{"formula": "gaseous GaMe3(C2H4)⁻", "case": "doublet, anion of: (ethylene)trimethylgallium", "xc": "ωB97X-D3(BJ)", "Hirshfeld charge on Ga [e]": 0.37, "net Hirshfeld charge of each methyl (CH3) ligand [e]": -0.32, "Hirshfeld group charge of the ethene (C2H4) moiety [e]": -0.41, "Ga Hirshfeld spin population": 0.08, "spin population (Hirshfeld) of each Me ligand": 0.01, "Hirshfeld spin population on the ethylene ligand": 0.88}
{"formula": "gaseous Ga(C5Me5)Me⁻", "case": "singlet, rearranged, anion of: methyl(pentamethylcyclopentadienyl)gallium", "xc": "ωB97X-D3(BJ)", "Hirshfeld charge on Ga [e]": 0.06}
{"formula": "gaseous GaMe(OAc)⁻", "case": "singlet, anion of: (acetato)(methyl)gallium", "xc": "ωB97X-D3(BJ)", "Hirshfeld charge on Ga [e]": -0.06, "Hirshfeld partial charge on the methyl (Me) ligand [e]": -0.37, "Hirshfeld charge on the acetato ligand [e]": -0.57}
{"formula": "gaseous GaS⁺", "case": "triplet, cation of: gallium monosulfide", "xc": "ωB97X-D3(BJ)", "Hirshfeld charge on Ga [e]": 0.71, "Hirshfeld charge on S [e]": 0.28, "Ga Hirshfeld spin population": 0.03, "S Hirshfeld spin population": 1.97}
{"formula": "gaseous GaH(OMe)2⁻", "case": "doublet, anion of: hydridodimethoxogallium", "xc": "ωB97X-D3(BJ)", "Hirshfeld charge on Ga [e]": 0.11, "Hirshfeld net atomic charge of the lone H substituent at the central Ga [e]": -0.20, "Hirshfeld charge summed over the atoms of a single methoxo ligand [e]": -0.45, "Ga Hirshfeld spin population": 0.71, "Hirshfeld spin population on the terminal H atom bonded to the central Ga": 0.09, "Hirshfeld spin population of each OMe group": 0.09}
{"formula": "gaseous GaMe(NMe2)⁻", "case": "singlet, anion of: (dimethylamido)(methyl)gallium", "xc": "ωB97X-D3(BJ)", "Hirshfeld charge on Ga [e]": -0.16, "Hirshfeld partial charge on the methyl (Me) ligand [e]": -0.38, "Hirshfeld partial charge of the N(CH3)2 ligand [e]": -0.46}
{"formula": "gaseous GaMe2(SiMe3)⁺", "case": "doublet, cation of: dimethyl(trimethylsilyl)gallium", "xc": "ωB97X-D3(BJ)", "Hirshfeld charge on Ga [e]": 0.58, "net Hirshfeld charge of each methyl (CH3) ligand [e]": -0.02, "Hirshfeld charge on the trimethylsilyl ligand [e]": 0.45, "Ga Hirshfeld spin population": 0.28, "spin population (Hirshfeld) of each Me ligand": 0.08, "Hirshfeld spin population on the trimethylsilyl ligand": 0.55}
{"formula": "gaseous GaEtCl", "case": "name: chloro(ethyl)gallium", "xc": "ωB97X-D3(BJ)", "Hirshfeld charge on Ga [e]": 0.35, "Hirshfeld partial charge on the ethyl (Et) ligand [e]": -0.10, "Hirshfeld charge on Cl [e]": -0.26, "Ga Hirshfeld spin population": 0.67, "Hirshfeld spin density on the ethyl group": 0.24, "Cl Hirshfeld spin population": 0.09}
{"formula": "gaseous GaI3⁺", "case": "doublet, cation of: gallium triiodide", "xc": "ωB97X-D3(BJ)", "Hirshfeld charge on Ga [e]": 0.42, "lowest I Hirshfeld atomic charge [e]": 0.12, "Hirshfeld charge of the most positive iodine atom [e]": 0.23, "Ga Hirshfeld spin population": 0.01, "minimum I atomic spin population (Hirshfeld)": -0.01, "maximum Hirshfeld net spin (α − β) at any one iodine centre": 0.50}
{"formula": "gaseous GaCl2(PH3)⁺", "case": "singlet, cation of: dichloro(phosphine)gallium", "xc": "ωB97X-D3(BJ)", "Hirshfeld charge on Ga [e]": 0.58, "Hirshfeld charge per Cl atom [e]": -0.08, "net Hirshfeld charge of the phosphine fragment [e]": 0.58}
{"formula": "gaseous GaH2(OSiMe3)", "case": "name: dihydrido(trimethylsiloxo)gallium", "xc": "ωB97X-D3(BJ)", "Hirshfeld charge on Ga [e]": 0.51, "net Hirshfeld charge on each monatomic H ligand of the central Ga [e]": -0.12, "Hirshfeld charge on the trimethylsiloxo ligand [e]": -0.27}
{"formula": "gaseous GaH(PH3)", "case": "name: hydrido(phosphine)gallium", "xc": "ωB97X-D3(BJ)", "Hirshfeld charge on Ga [e]": 0.06, "Hirshfeld net atomic charge of the lone H substituent at the central Ga [e]": -0.20, "net Hirshfeld charge of the phosphine fragment [e]": 0.14}
{"formula": "gaseous GaMe(iBu)⁺", "case": "singlet, cation of: isobutyl(methyl)gallium", "xc": "ωB97X-D3(BJ)", "Hirshfeld charge on Ga [e]": 0.77, "Hirshfeld partial charge on the methyl (Me) ligand [e]": 0.04, "Hirshfeld charge on the isobutyl ligand [e]": 0.19}
{"formula": "gaseous GaCl2(dmp)⁺", "case": "doublet, cation of: dichloro(3-dimethylaminopropyl)gallium", "xc": "ωB97X-D3(BJ)", "Hirshfeld charge on Ga [e]": 0.50, "Hirshfeld charge per Cl atom [e]": -0.13, "Hirshfeld charge on the 3-dimethylaminopropyl ligand [e]": 0.76, "Ga Hirshfeld spin population": 0.12, "spin population (Hirshfeld) of each chlorine atom": 0.06, "Hirshfeld spin population on the 3-dimethylaminopropyl ligand": 0.77}
{"formula": "gaseous Ga(NEtMe)3", "case": "name: tris(ethylmethylamido)gallium", "xc": "ωB97X-D3(BJ)", "Hirshfeld charge on Ga [e]": 0.54, "Hirshfeld charge on each ethylmethylamido ligand [e]": -0.18}
{"formula": "gaseous GaMe(OH)2⁺", "case": "doublet, cation of: dihydroxo(methyl)gallium", "xc": "ωB97X-D3(BJ)", "Hirshfeld charge on Ga [e]": 0.86, "Hirshfeld partial charge on the methyl (Me) ligand [e]": 0.34, "partial charge per OH ligand by Hirshfeld partitioning [e]": -0.10, "Ga Hirshfeld spin population": 0.18, "methyl Hirshfeld spin population": 0.73, "Hirshfeld spin density on each hydroxide ligand": 0.05}
{"formula": "gaseous GaMeBr⁻", "case": "singlet, anion of: bromo(methyl)gallium", "xc": "ωB97X-D3(BJ)", "Hirshfeld charge on Ga [e]": -0.12, "Hirshfeld partial charge on the methyl (Me) ligand [e]": -0.38, "Hirshfeld charge on Br [e]": -0.50}
{"formula": "gaseous GaH(OH)⁺", "case": "singlet, cation of: hydrido(hydroxo)gallium", "xc": "ωB97X-D3(BJ)", "Hirshfeld charge on Ga [e]": 1.02, "Hirshfeld net atomic charge of the lone H substituent at the central Ga [e]": 0.04, "hydroxo ligand Hirshfeld charge q(OH) [e]": -0.06}
{"formula": "gaseous GaMe2(NH2)⁺", "case": "doublet, cation of: amidodimethylgallium", "xc": "ωB97X-D3(BJ)", "Hirshfeld charge on Ga [e]": 0.68, "net Hirshfeld charge of each methyl (CH3) ligand [e]": -0.02, "Hirshfeld charge of the amido ligand [e]": 0.35, "Ga Hirshfeld spin population": 0.02, "spin population (Hirshfeld) of each Me ligand": 0.03, "net spin population on the amido moiety in the Hirshfeld scheme": 0.93}
{"formula": "gaseous GaH(PH3)⁻", "case": "doublet, anion of: hydrido(phosphine)gallium", "xc": "ωB97X-D3(BJ)", "Hirshfeld charge on Ga [e]": -0.60, "Hirshfeld net atomic charge of the lone H substituent at the central Ga [e]": -0.26, "net Hirshfeld charge of the phosphine fragment [e]": -0.14, "Ga Hirshfeld spin population": 0.70, "Hirshfeld spin population on the terminal H atom bonded to the central Ga": 0.03, "Hirshfeld spin population of the coordinated phosphine": 0.27}
{"formula": "gaseous GaH2Me⁺", "case": "doublet, cation of: dihydrido(methyl)gallium", "xc": "ωB97X-D3(BJ)", "Hirshfeld charge on Ga [e]": 0.74, "net Hirshfeld charge on each monatomic H ligand of the central Ga [e]": -0.02, "Hirshfeld partial charge on the methyl (Me) ligand [e]": 0.30, "Ga Hirshfeld spin population": 0.20, "Hirshfeld atomic spin population of each lone hydrogen atom on the central gallium": 0.04, "methyl Hirshfeld spin population": 0.73}
{"formula": "gaseous Ga(NCO)3⁺", "case": "doublet, cation of: tris(isocyanato)gallium", "xc": "ωB97X-D3(BJ)", "Hirshfeld charge on Ga [e]": 0.87, "least positive Hirshfeld charge on one isocyanato ligand [e]": -0.13, "most positive Hirshfeld charge on one isocyanato ligand [e]": 0.39, "Ga Hirshfeld spin population": 0.02, "lowest Hirshfeld spin population on one isocyanato ligand": 0.01, "highest Hirshfeld spin population on one isocyanato ligand": 0.97}
{"formula": "gaseous Ga(allyl)Me2", "case": "name: (allyl)dimethylgallium", "xc": "ωB97X-D3(BJ)", "Hirshfeld charge on Ga [e]": 0.48, "sum of Hirshfeld atomic charges over the allyl ligand [e]": -0.15, "net Hirshfeld charge of each methyl (CH3) ligand [e]": -0.17}
{"formula": "gaseous GaMe2(SiMe3)⁻", "case": "doublet, anion of: dimethyl(trimethylsilyl)gallium", "xc": "ωB97X-D3(BJ)", "Hirshfeld charge on Ga [e]": 0.00, "net Hirshfeld charge of each methyl (CH3) ligand [e]": -0.33, "Hirshfeld charge on the trimethylsilyl ligand [e]": -0.35, "Ga Hirshfeld spin population": 0.68, "spin population (Hirshfeld) of each Me ligand": 0.08, "Hirshfeld spin population on the trimethylsilyl ligand": 0.17}